1. FeIrP (space group Amm2), -3% biaxial strain in the (001) plane: DFT-PBE (remark: doubtful) density of states within about 0.2 eV of the Fermi level 0.324 states/eV per atom, spin polarisation near the Fermi level -55.86 %
2. trigonal TiCr₃Al₂C₂ (space group P3m1), -2.4% strain applied along the [112̄0] axis: DFT-PBEsol density of states within about 0.2 eV of the Fermi level 0.601 states/eV per atom, energy relative to the unstrained cell 7.133 meV/atom, uniaxial stress, positive in tension -8.345 GPa